DFT results

* AlAuS2 in P63/mmc: r²SCAN in-plane (ab) hole effective mass 0.76 m₀, c-axis hole effective mass 0.65 m₀
* GaY2Si3 in Imm2: r²SCAN (remark: metallic, and in good metals electrons carry most of the heat) ratio of bulk to shear moduli (K/G) 2.28, speed of longitudinal sound waves 5.52 km s⁻¹, transverse sound velocity 2.91 km s⁻¹, Debye velocity 3.25 km s⁻¹, θD 359 K, minimal lattice thermal conductivity (k_min) 0.87 W/mK
* GaBi in Fmmm: r2SCAN+rVV10 mean Bader charge on gallium atoms 0.03 e, mean Bader charge on bismuth atoms -0.03 e
* NiCl2·2H2O in C2/m: r2SCAN+U+rVV10 c-axis hole effective mass 0.52 m₀
* In3Pd4Ti in P4/mmm: r²SCAN σ_abs/V for a small spherical nanoparticle in water at λ = 400–700 nm 15 μm²/μm³, σ_abs/V for a small spherical nanoparticle in water at λ = 700–1350 nm 6.1 μm²/μm³
* hexagonal divanadium nitride: r²SCAN imaginary part of the interband dielectric function at 3 eV 21, imaginary part of the interband dielectric function at 5 eV 8.2
* strontium pyrotantalate in C2/m: r²SCAN hole mass along an axis tilted 9° from [10−1] 1.6 m₀, hole effective mass along [101] 2.4 m₀, effective mass of holes in the b direction 5.1 m₀
* AlY5Te4 in I4/m: r2SCAN+rVV10 Fermi-level DOS including spin-orbit effects 0.36 per eV per atom
* RuCrTi2 in P4/mmm: r²SCAN Ti 3d projected DOS at the Fermi level (states/eV per Ti atom) 0.71, Cr 3d projected DOS at the Fermi level (states/eV per Cr atom) 0.98, Ru 4d projected DOS at the Fermi level (states/eV per Ru atom) 0.31
* Al2RhTa in P4/mmm: r²SCAN bulk modulus K 187 GPa
* InY6Si2Se3 in C2/m: r2SCAN+rVV10 unscreened Drude plasma frequency ħω_p 2.17 eV, minimum unscreened ħω_p over polarizations 1.63 eV, lowest plasmon frequency 15.17 eV, solar absorptance of an opaque sample 56 %, luminous transmittance of a 10 nm thick film 42 %, width of the hyperbolic frequency range 0.00 eV
* AuNi4 in I4/m: r²SCAN heat of formation 0.10 eV atom⁻¹
* C14H8N6O4Pb in P21212: r2SCAN + spin-orbit coupling spin-orbit-induced spin splitting in the valence band 0.00 meV, CB spin splitting 13 meV, coefficient α of the linear-in-k spin splitting in the conduction band 0.19 eV Å
* CsMgN2H3 in Pnma: r²SCAN electron effective mass along the c axis 0.35 m₀, electron effective mass along [010] 0.40 m₀, effective mass of electrons along the crystallographic a axis 0.43 m₀
* Bi2AcK3S6 in C2/m: r2SCAN + spin-orbit coupling spin-orbit-induced spin splitting in the valence band 0.00 meV, valence-band spin-splitting constant 0.00 eV Å, CB spin splitting 0.00 meV, coefficient α of the linear-in-k spin splitting in the conduction band 0.00 eV Å
* SnZrLi2Se4 in P2/m: HSE calculated E_gap 0.00 eV